Computed values

fluorinated α-Al2O3(0001) with 15.3 F/nm², reaction Al(hfac)2* + F* → Al vacancy + AlF(hfac)2(g) at a top Al atom (originally bonded to 3 O and 3 F), 1.37 nm² cell / ωB97M-V//r²SCAN+rVV10 (remark: not checked against measurements) / desorption energy of the etch product 1.91 eV
N2O/Si(100) adsorption system, bare p(2×2) substrate with buckled dimers, coverage 0.85 per nm², intact / r²SCAN+rVV10 (remark: at best metastable, as a reacted form is lower in r2SCAN+rVV10) / deformation energy of the surface 0.27 eV / deformation energy of the adsorbate 3.03 eV / interaction energy of the deformed adsorbate and surface -4.39 eV / nonlocal dispersion term of the adsorption energy -0.13 eV / zero-point energy change on adsorption 0.02 eV / highest harmonic wavenumber of the adsorbate 1494 cm-1
H_i in a-In-Ga-Zn-O (In:Ga:Zn = 2:1:2), 161-atom sample no. 3 / DFT (r2SCAN) (remark: a learned potential made the glass; the activation energy is too high, to judge by measurements) / long-range migration barrier from the deepest site (charge +1) 1.00 eV
free-standing Hf0.5Zr0.5O2 slab (parent phase: monoclinic P21/c, orientation: (101), cation layers: 7), Hf and Zr in alternate planes, bare / one-shot HSE06 on r²SCAN+rVV10 orbitals and geometries (remark: not checked against measurements) / surface energy (mean of both faces) 1.64 J/m² / energy relative to the bulk monoclinic (P21/c) phase 600.4 meV per cation
an interstitial O2 molecule in amorphous In-Ga oxide (In:Ga = 2:1), at a site beside a void where it rests at charge 0 as a triplet O2 molecule, with O bonded to In at 2.46 Å, and O bonded to no metal / DFT (r2SCAN) (remark: a learned potential made the glass; not checked against measurements, and a related check on crystals missed; one site in one model) / transition level below conduction band (0/-2) 0.84 eV / transition level below conduction band (0/-1) 1.10 eV / transition level below conduction band (-1/-2) 0.58 eV
a free-standing (101) film of 6 cation layers cut from tetragonal (P42/nmc) ZrO2, indexed on a 3.6 × 3.6 × 5.2 Å cell, bare, doped with 2 Gd for Zr and 1 O vacancy per 45 Å² cell, dopants in the second cation layer / one-shot HSE06 on r²SCAN+rVV10 orbitals and geometries (remark: the same calculation in r2SCAN+rVV10 missed its lab check; the doped film is only metastable with the dopants in the middle) / segregation energy from the film's middle (negative if favorable) -0.432 eV per Gd
SnAl5Ba5 (P-6m2), r2SCAN structure / r²SCAN+SOC + Boltzmann transport with a constant mean free path (remark: the same calculation in r2SCAN missed its lab check) / apparent carrier density from the size of the mean Hall coefficient at 295 K 1.06 ×10²² cm⁻³ / Hall mobility at 295 K per nm of mean free path 1.24 cm²/(V s)
zinc-blende GaP (F-43m), V_P, charge +1, no free-carrier scattering, 1e20 defects/cm³ / HSE06 (partly with r²SCAN force constants) + T-matrix and Boltzmann transport (remark: the same calculation in r2SCAN missed its lab check on dopants that give free carriers; the defect's scattering is probably a little low; a lower structure may have been missed; this charge state may not be the stable one; rough, as an atom is too loosely held to be harmonic) / reduction of the lattice thermal conductivity at 300 K 78 % / added thermal resistivity at 300 K 32 m K/kW
bare ruthenium(0001), reaction Ru(EtCp)2 → C14H17Ru* + H* (by C-H scission; Ru(EtCp)2 = bis(ethylcyclopentadienyl)ruthenium) at a full inhibitor layer of C6H6 (bound by C6H6 → C6H6*; 2.5 per nm²), less one molecule per cell,, 1.57 nm² cell, gas at 10 Pa / transition-state theory on rev-vdW-DF2//r²SCAN+rVV10 (remark: not checked against measurements; the inhibitors move aside, over an unknown barrier; with estimated vibrations) / Arrhenius activation energy of the reaction from the adsorbed state (250 °C) 0.67 eV / log10 of the rate constant of the reaction from the adsorbed state in s⁻¹ (250 °C) 6.3 / log10 of the reverse rate constant in s⁻¹ (250 °C) 0.5 / log10 of the reaction probability per collision (250 °C) -5.6
am-InGaZnO4, O atom (neighbours Ga at 1.96 Å (which has 3 O), Ga at 2.00 Å (5 O), Zn at 2.04 Å (4 O), In at 2.30 Å (5 O); 2.87 Å from the defect) at an O vacancy (charge +1; the missing O was bonded to 1 In, 2 Ga and 1 Zn; nearest metals Ga at 2.0 Å, In at 2.4 Å, Ga at 2.5 Å, Ga at 2.8 Å and Zn at 2.9 Å) / HSE06 on r²SCAN geometries (remark: a learned potential made the glass; it may ionize in a larger cell; this form is never the stable one in HSE06) / net s spin on the atom (in its PAW sphere) 0.011 electrons / net p spin on the atom (in its PAW sphere) 0.045 electrons
substrate-free film of 3 cation layers cut parallel to (11-20) from a wurtzite-type ZnO crystal (P63mc), bare / r²SCAN+rVV10 (remark: not checked against measurements) / polar displacement in the film's middle as a share of the bulk's (along the bulk's direction) 112 % / polar displacement of the cations relative to the anions in the film's middle (in-plane magnitude) 0.699 Å / polar displacement of the cations relative to the anions in the film's middle (out-of-plane magnitude) 0.000 Å
diffusion of the Al vacancy along the Σ5 (310)[001] symmetric tilt grain boundary in CsCl-type RhAl / DFT (PBEsol) (remark: not checked against measurements) / migration barrier (along [001]) 1.05 eV / migration barrier (along [1-30]) 3.26 eV / migration barrier in the easiest direction minus the bulk's -1.10 eV / migration barrier in the easiest direction minus the bulk's, plus the segregation energy -1.35 eV
the reaction AlCl2I* → AlClI* + Cl* on Al-terminated Al3Ti(110) / RPBE//rev-vdW-DF2 (remark: this method puts whole depositions too far uphill) / reaction energy (each species adsorbed separately) 0.07 eV
Co-substituted polar orthorhombic ZrO2 with Co on 9.38% of cation sites and 4.69% of the O sites vacant to compensate it, stress-free, one quasi-random Zr29Co3O61 cell / hybrid DFT (HSE06) (remark: not checked against measurements) / lattice constant a 5.236 Å / lattice constant b 5.051 Å / lattice constant c 5.106 Å
amorphous gallium-zinc oxide (2:1 Ga:Zn), O atom (bonded to 2 Ga and 1 Zn; 3.31 Å from the defect) at an O vacancy holding one H (charge -1; as H on metal; the missing O was bonded to 2 Ga and 1 Zn; nearest metals Ga at 1.4 Å, Zn at 1.5 Å, Ga at 2.1 Å, Zn at 3.1 Å and Ga at 3.3 Å) / HSE06 on r²SCAN geometries (remark: such values missed their lab check; a learned potential made the glass; metals trap two of the electrons, and in HSE06 such forms are almost never as stable as charge +1) / quadrupole coupling C_Q of ¹⁷O 4.38 MHz
L12 ZrRh3 (Pm-3m) / DFT (r2SCAN) (remark: not checked against measurements) / ballistic conductance per area (across the (001) plane) 0.988 ×10¹⁵ S/m² / ballistic conductance per area (across the (110) plane) 1.01 ×10¹⁵ S/m² / ballistic conductance per area (across the (111) plane) 1.05 ×10¹⁵ S/m² / ballistic conductance per area (mean over all planes) 1.02 ×10¹⁵ S/m²
Zn(C2H5)2(a) → Zn(C2H5)(a) + C2H5(a) on zinc-precovered iridium (111) at 15.5 Zn nm⁻², 1.03 nm² cell / optB88-vdW//rev-vdW-DF2 (remark: the same calculation in rev-vdW-DF2 missed its lab check on clean surfaces' barriers) / activation barrier from the adsorbed reactant 0.19 eV / energy of the transition state relative to the gas-phase reactant -0.38 eV / energy of the transition state less that on the clean surface, both relative to the gas 1.42 eV
wurtzite GaN (P63mc), N on Ga's site, charge +1, spin 1/2, about C3v symmetry, nucleus: Ga with 4 N at 1.91 to 2.04 Å, 2.91 Å from the atom with the most spin, mean of 3 alike / PBEsol on HSE06 geometries (remark: the isotropic part lacks core polarization) / isotropic ⁶⁹Ga hyperfine coupling a 85.7 MHz / axial ⁶⁹Ga hyperfine coupling b (A∥ = a + 2b) 8.50 MHz
Al3Sc (L12, Cu3Au structure type), Σ5 (210)[001] symmetric tilt GB, Ti on Sc site, substituting on the most open Sc site, one solute atom per 1.12 nm² / DFT (r2SCAN) (remark: not checked against measurements) / segregation energy from a substitutional site in bulk Al3Sc (negative if bound) 0.62 eV
NH2/NH-terminated amorphous Si3N4 (4.3 NH2/nm², 4.3 NH/nm²), tetrakis(ethylmethylamido)hafnium adsorbed on a full inhibitor layer of acetic acid (bound by AcOH + NH2* → C2H3O2* + NH3; 4.3 per nm²), less one molecule per cell,, 1.16 nm² cell / transition-state theory on rev-vdW-DF2//r²SCAN+rVV10 (remark: not checked against measurements; crowded by its periodic images; one patch of a glass that a learned potential made; the slab has a lower form; with estimated vibrations) / Arrhenius activation energy of molecular desorption (250 °C) 0.97 eV / log10 of the rate constant of molecular desorption in s⁻¹ (150 °C) 10.7 / log10 of the rate constant of molecular desorption in s⁻¹ (250 °C) 12.9
an adlayer of atomic Ti on N/Ti-terminated TiN(100), 1.07 nm² cell / r²SCAN+rVV10//rev-vdW-DF2 (remark: not checked against measurements; may include the slab's own magnetism; the program warned about an electronic state) / mean formation energy per adsorbate (14.9 per nm², against Ti(s)) 0.18 eV
SiO2 (amorphous, surface OH: 4.1 nm⁻²), band of the antisymmetric Si-C stretch of CH3 bonded to Si (mixed with the skeletal bend at Si bonded to two C and two O; rock of CH3 bonded to Si; one mode per cell) at the reacting site after the step O-H* + O-SiMe2(NMe2)* → (O)2SiMe2* + HNMe2 (earlier: SiMe2(NMe2)2 binds at O-H and loses NMe2 as HNMe2), 1.5 nm² cell / rev-vdW-DF2 (remark: such values missed their lab check in r2SCAN+rVV10; one small patch, and a learned potential made the glass; the product may have lower forms) / harmonic wavenumber 806 cm-1
free pair of neutral germanium and lanthanum atoms, lowest electronic state found / scalar-relativistic r²SCAN / highest occupied orbital energy (2.2 Å apart) -3.46 eV / highest occupied orbital energy (2.4 Å apart) -3.42 eV
reaction TiF⁺(g) → Ti⁺(g) + F(g) / ωB97M-V//ωB97X-D3(BJ) (remark: not checked against measurements; unsure, as CCSD(T) disagrees) / dissociation energy at 0 K 5.52 eV
amorphous indium gallium zinc oxide with an atomic ratio of In:Ga:Zn = 5:1:6, O atom (neighbours Zn at 2.03 Å (which has 4 O), In at 2.12 Å (6 O), Zn at 2.16 Å (5 O), In at 2.20 Å (5 O); H at 2.27 Å; 2.27 Å from the defect) at interstitial H (charge 0; as H on metal; nearest metals Zn at 1.8 Å, Zn at 1.9 Å, In at 2.1 Å, Zn at 2.1 Å and In at 3.2 Å) / HSE06 on r²SCAN geometries (remark: a learned potential made the glass; the structure isn't a minimum in HSE06; this form is never the stable one in HSE06) / isotropic ¹⁷O hyperfine coupling -30.2 MHz / principal ¹⁷O hyperfine value (smallest in size) -7.9 MHz / principal ¹⁷O hyperfine value (middle in size) -8.2 MHz / principal ¹⁷O hyperfine value (largest in size) -74.6 MHz
Zr-doped anatase TiO2 (1 Zr replacing Ti per 8 f.u.), (101) film at 0% biaxial strain, space group P-42m, the ideal anatase cell's axes / DFT-LDA (remark: the same calculation in PBEsol on the r2SCAN+rVV10 structure missed its lab check) / optical permittivity along a 6.58 / optical permittivity along b 6.58 / optical permittivity along c 5.95
N_O in amorphous Ga-Zn oxide (Ga:Zn = 5:1), charge -1, as a nitride ion, with N bonded to Ga at 1.88 Å, Ga at 1.92 Å, Ga at 1.94 Å, Zn at 2.11 Å / DFT (r2SCAN) (remark: a learned potential made the glass) / highest harmonic wavenumber of the defect's atoms, with the host held 738 cm-1 / Bader charge of that N -1.62 e
HN(CH3)2* dissociation to N(CH3)2* + H* on the (110) face of the γ phase of TiAl, Al-terminated / optB88-vdW//rev-vdW-DF2 (remark: not checked against measurements) / reaction energy (each species adsorbed separately) -0.42 eV
amorphous indium-gallium oxide (3:1 In:Ga), O atom (bonded to 2 In and 1 Ga at 1.82 to 2.10 Å), defect-free, quenched sample 2 / r²SCAN with semicore states (remark: such values missed their lab check; a learned potential made the glass) / quadrupole coupling C_Q of ¹⁷O 4.68 MHz
Co at the Σ5 (210)[001] symmetric tilt grain boundary in fcc Rh, substituting for Rh 3.6 Å from the boundary plane, one solute atom per 0.81 nm² / DFT (r2SCAN) (remark: this method missed its lab check) / segregation energy from a substitutional site in bulk Rh (negative if bound) -0.08 eV
Si-terminated (112) slab of tetragonal WSi2 with F substituted at one Si site 0.5 Å below the surface, F relaxes off the site / rev-vdW-DF2 (remark: this method missed its lab check on pure metals; a whole plane shifted sideways, so it may depend on the slab's size; metastable, as the impurity lies lower away from the site) / substitution energy (F taken from gaseous HF minus ½ H2, Si returned to solid Si) -0.07 eV / segregation energy (from the like site 4.4 Å deep, negative if this site is favored) -3.40 eV
HfSiO4 (I4_1/amd), v_O-H_i complex, in its lowest form at each charge / hybrid DFT (HSE06) (remark: the supercell may bias an open shell's anisotropy; a doubtful electronic state; not checked against measurements) / transition level above the valence band top at a hydrostatic volume change of -1.5% (-2/-3) 6.580 eV / transition level above the valence band top at a hydrostatic volume change of +1.5% (-2/-3) 6.450 eV / transition level above the valence band top at -2% biaxial strain in the (001) plane (-2/-3) 6.625 eV / transition level above the valence band top at +2% biaxial strain in the (001) plane (-2/-3) 6.389 eV / transition level above the valence band top at -1% strain under uniaxial stress along [100] in the most favourable orientation (-2/-3) 6.548 eV / transition level above the valence band top at +1% strain under uniaxial stress along [100] in the most favourable orientation (-2/-3) 6.492 eV